First-principles data

Formula; Case; Theory; Remark; ¹⁷O C_Q [MHz]
amorphous InGaZnO4; "O atom (bonded to 2 In and 1 Zn; 3.11 Å from the defect) at interstitial H (charge +1; as a hydroxyl; nearest metals Zn at 2.4 Å, Zn at 2.5 Å, Zn at 2.5 Å, In at 2.7 Å and Ga at 2.9 Å)"; LAK on r2SCAN geometries; "such values missed their lab check; a learned potential made the glass"; 4.67